Calculated properties

crystal; space group; system; theory; remark; result
Mn2FeCo; I-4m2; (100) surface, 5.2 Å film; DFT (r2SCAN); -; "density of states within about 0.2 eV of the Fermi energy 0.610 states/eV per atom; spin polarization around the Fermi energy -42.85 %; maximum atom-resolved spin moment 3.845 μ_B"
rubidium barium bromide (RbBaBr₃); Pmmn, No. 59; (1 0 0) surface plane, 7.3 Å film; vdW-DF3-opt2; doubtful: it includes the strain energy of another functional's geometry; surface energy per unit area 0.31 J/m^2
Hf-Zr-In compound HfZr₅In₆; Immm, No. 71; substitutional niobium impurity at the zirconium site (NbZr) (site 3 of 3), 1 in 15; DFT (r2SCAN); -; "lattice parameter along the a axis 4.418 angstrom; length of lattice vector b 8.883 angstrom; length of lattice vector c 13.26 angstrom; ⟨d⟩ from the doped site to its 12 NNs 3.096 angstrom; per-atom volume change ΔV/V0 -0.709 %"
Pd-Pt-Ni-Sn compound Pd₃PtNi₄Sn₈; I4mm, No. 107; -; DFT-PBEsol; doubtful: the cell and its end members may not have kept one structure; mixing enthalpy with respect to P4mm PdNiSn₂ and P4mm PtNiSn₂ -0.292 meV/atom
strontium magnesium chromium nitride (SrMg₂CrN₄); Pmn2₁, No. 31; (1 1 0) surface plane, 8.8 Å film; HISS; -; E_vac − E_CBM 0.89 eV
zirconium titanium vanadium silicide (ZrTi₂VSi₈); Amm2, No. 38; neutral silicon vacancy (Vac_Si) (next to 8 Si, 2 Ti, 1 V and 1 Zr), 36-atom cell, from the pure elements; hybrid DFT (HSE06); doubtful: it includes the strain energy of another functional's geometry; ΔEf 0.90 eV
barium bismuth fluoride (BaBi₂F₁₂); P-1, No. 2; neutral fluorine vacancy (VF) (site 3 of 6), 30-atom cell, from the pure elements; rVV10; -; ΔEf 1.90 eV
MgHfRhGa; F-43m; neutral Ga vacancy, 32-atom cell, from the pure elements; DFT-PBEsol; -; ΔEf 1.26 eV